[DFT-LDA] SnSi3 (No. 160), neutral Sn vacancy defect, simulation box of 28 atoms: computed gap between the highest occupied and lowest unoccupied levels = 0.000 eV
[rSCAN] elpasolite Rb2NaCoF6, (110)-oriented surface, film 6.1 angstroms in thickness: max. atomic spin moment ms = 3.214 Bohr magnetons
[rev-vdW-DF2] WMoSe2S2 (No. 187), Ta atom occupying a W lattice site, site fraction 1/4: substitution energy = -0.94 eV
[DFT (PBEsol)] Nb3CN2 (No. 71) (remark: doubtful: it includes the strain energy of another functional's geometry): formation energy per atom = -1.03 eV/atom
[PBE+D3(BJ)] RbCl (No. 166), Se atom occupying a Cl lattice site, +1% (111) epitaxial strain, dopant fraction 1/16: computed width of the largest electronic gap close to EF = 3.472 eV, computed gap between the highest occupied and lowest unoccupied levels = 0.000 eV [measured: undoped RbCl (NaCl structure, Fm-3m): band gap 8.5 eV]
[DFT (PBE)] KCaCO3F (No. 187), (11-20)-oriented surface, film 12.9 angstroms in thickness: E_vac − E_VBM = 5.72 eV
[DFT (PBEsol)] HgSbTe2 (No. 187), (11-20)-oriented surface, film 10.3 angstroms in thickness (remark: doubtful): density of states within about 0.2 eV of the Fermi energy = 0.329 states/eV per atom
[revTPSS] Al2PN, atomically thin sheet (remark: doubtful: it includes the strain energy of another functional's geometry): E_mix (reference: AlN and AlP sheets of the same type) = 182.8 meV per atom
[DFT (PBEsol)] Ga3N2As (No. 44), (100)-oriented surface, film 6.9 angstroms in thickness: γ_surf = 0.85 J m-2
[r2SCAN+D3(BJ)-ATM+SOC] TaSe2 (P63/mmc), sheet, 1 layer: DOS at the Fermi level = 0.742 states/eV per atom
[HSEsol] geikielite (MgTiO3) (No. 148), (0001)-oriented surface, film 4.6 angstroms in thickness: E_vac − E_VBM = 5.99 eV
[HSE06@PBE] tetragonal LaOCl (P4/nmm), (100) surface, 4.1 Å film: EA = 1.13 eV
[DFT (PBEsol)] CoNiB (No. 69): total magnetic moment per atom = 0.18 μB per atom
[DFT (PBEsol)] PtNi2 (No. 11), (010)-oriented surface, film 5.3 angstroms in thickness: total magnetic moment per atom = 0.63 μB per atom
[PET-OMAD-S+D3(BJ) (machine-learned potential)] Sb2Te3 (No. 166), atomically thin sheet, 1 layer thick: energy of cleavage = 0.80 J m-2
[DFT-LDA] LaNi2P2 (No. 139): density of states within about 0.2 eV of the Fermi energy = 0.380 states/eV per atom